Computed values

crystal; space group; method; result
CaGaGe3; P21/m; r2SCAN; "stiffness coefficient c44 57.7 GPa; stiffness coefficient c55 33.5 GPa; stiffness coefficient c66 32.5 GPa; stiffness coefficient c15 3.3 GPa; stiffness coefficient c25 3.2 GPa; stiffness coefficient c35 -0.8 GPa"
Sr5In2As6; Pbam; r2SCAN+rVV10; "effective mass of holes in the c direction 0.21 m_e; hole eff. mass (b direction) 1.1 m_e; a-axis hole mass m_h,a 24 m_e"
YZr2Zn; P4mm; r2SCAN; "interband imaginary permittivity ε″ at 0.5 eV 72; interband imaginary permittivity ε″ at 0.75 eV 50; interband imaginary permittivity ε″ at 1 eV 40; interband imaginary permittivity ε″ at 1.25 eV 32; interband imaginary permittivity ε″ at 1.5 eV 28; interband imaginary permittivity ε″ at 2 eV 17"
KCuRhBr6; C2; r2SCAN+U+rVV10; "average QTAIM atomic volume of K 22.2 Å3; average QTAIM atomic volume of Cu 11.6 Å3; average QTAIM atomic volume of Rh 14.5 Å3; average QTAIM atomic volume of Br 35.0 Å3"
CsLiPuS3; P21/m; r2SCAN+rVV10; calculated bandgap 0.6 eV
La6Sn3O2; I4/mmm; r2SCAN; "number of electrons in occupied 5d states per La atom 1.8; band center ε_5d − E_F of occupied La states -2.29 eV; number of electrons in occupied 4f states per La atom 0.2; band center ε_4f − E_F of occupied La states -2.16 eV; number of electrons in occupied 5s states per Sn atom 1.4; band center ε_5s − E_F of occupied Sn states -6.93 eV"
SrCa2Au2; Cmc21; r2SCAN; "average QTAIM atomic volume of Sr 23.4 Å3; average QTAIM atomic volume of Ca 16.5 Å3; average QTAIM atomic volume of Au 47.9 Å3"
Sr2Mn2O4Te; Pnma; r2SCAN; "average QTAIM atomic volume of Sr 18.5 Å3; average QTAIM atomic volume of Mn 9.5 Å3; average QTAIM atomic volume of O 14.7 Å3; average QTAIM atomic volume of Te 44.3 Å3"
RaCe2MnS5; I4/mcm; HSE06; calculated bandgap 2.2 eV
Sr5Ga2Sb; I4/mcm; r2SCAN; formation energy per atom -0.7 eV/atom
Ca2YbRuO6; P21/c; r2SCAN; crystallographic density D_x 6.00 g/cm^3
YFe5Al7; Imm2; r2SCAN; "Y 4d projected DOS at the Fermi level (states/eV per Y atom) 0.52; Fe 3d projected DOS at the Fermi level (states/eV per Fe atom) 0.58; Al 3p projected DOS at the Fermi level (states/eV per Al atom) 0.17"
PbSn3Te4; Cmmm; r2SCAN+rVV10; "electron m* (∥ a) 0.17 m_e; m_e* along c 0.17 m_e; electron effective mass m_e* along the b direction 0.19 m_e"
BaLa2TiO5; Immm; r2SCAN+U; magnetization M 0.0 μB per atom
CsGdCdTe3; Cmcm; r2SCAN+rVV10; effective mass of electrons 42.00 m_e
CaAl2O(BO3)2; R32; r2SCAN; "hole effective mass m_h* in the (001) plane 18 m_e; effective mass of holes in the c direction 3.5 m_e"
BaRuZnGa2; P4/mmm; r2SCAN; "small-sphere absorption in water over the 400–700 nm range 9.6 μm²/μm³; small-sphere absorption in water over the 700–1350 nm range 2.4 μm²/μm³"
Ba2YB18; P4/mmm; r2SCAN; ρλ figure of merit along the worst transport axis 102 ×10⁻¹⁶ Ω m²
La3RhAl; C2/m; r2SCAN; "reflectance (λ = 450 nm) 51 %; reflectance (λ = 550 nm) 58 %; reflectance (λ = 633 nm) 58 %; reflectance (λ = 650 nm) 58 %"
YbAlPO; Pmc21; r2SCAN; "principal component of the electric field gradient at the oxygen site 3.90 ×10²¹ V/m²; asymmetry parameter of the electric field gradient at O 0.70; O quadrupolar coupling constant C_Q (absolute value) 2.41 MHz; maximum oxygen nuclear quadrupole resonance (NQR) frequency 0.670 MHz"
Ti2FeNiIr2Al2; P-4m2; r2SCAN; "number of electrons in occupied 5d states per Ir atom 8.1; band center ε_5d − E_F of occupied Ir states -3.78 eV; number of electrons in occupied 3p states per Al atom 2.5; band center ε_3p − E_F of occupied Al states -4.03 eV"
C15H20ClNO3; P-1; r2SCAN+rVV10; volume 8 A^3/atom
RaSm2Mn2O7; I4/mmm; r2SCAN+U; "minimum manganese–oxygen bond distance d_min 1.97 Å; minimum samarium–oxygen bond distance d_min 2.23 Å; minimum radium–oxygen bond distance d_min 2.78 Å"
Tl3Sc3PaS8; R-3m; r2SCAN+rVV10; "number of electrons in occupied 6s states per Tl atom 1.9; normalized first moment of the occupied Tl 6s projected density of states about the VBM -5.71 eV; number of electrons in occupied 6p states per Tl atom 0.9; number of electrons in occupied 3d states per Sc atom 1.6; number of electrons in occupied 6d states per Pa atom 2.5; number of electrons in occupied 5f states per Pa atom 1.8"
TiPtZn; P-3m1; r2SCAN; DOS(E_F) 0.30 per eV per atom
Sr2Pd3AgGe4; P-4m2; r2SCAN; formation energy per atom -0.6 eV/atom
RhSi2; Cmce; r2SCAN; volume 14 A^3/atom
MgZr5Ru4; P4/mmm; r2SCAN; "small-sphere absorption in water over the 400–700 nm range 12 μm²/μm³; small-sphere absorption in water over the 700–1350 nm range 4.1 μm²/μm³"
Li2AgZnF8; Cmmm; r2SCAN; "magnetic polarization J 0.13 T; spin polarization of the density of states at the Fermi level -16 %"
Tm2Fe3Si5; P4/mnc; r2SCAN; "⟨q_Bader⟩(Tm) 1.55 e; ⟨q_Bader⟩(Fe) -0.45 e; ⟨q_Bader⟩(Si) -0.35 e"
RbAgZrTe2S; P21/m; r2SCAN+rVV10; "density-of-states mass of conduction electrons 1.1 m_e; effective DOS N_c (T = 300 K) 2.8e+19 cm^-3; energy offset of the second conduction band from the first 0.11 eV; m_h* 0.51 m_e; hole density-of-states effective mass 0.89 m_e; hole effective density of states (Nv) at 300 K 2.1e+19 cm^-3"
BaYTe2F; P4/mmm; r2SCAN+rVV10; "number of electrons in occupied 5p states per Ba atom 6.0; normalized first moment of the occupied Ba 5p projected density of states about the VBM -13.58 eV; number of electrons in occupied 4d states per Y atom 1.6; normalized first moment of the occupied Y 4d projected density of states about the VBM -3.75 eV; number of electrons in occupied 5s states per Te atom 1.8; normalized first moment of the occupied Te 5s projected density of states about the VBM -10.27 eV"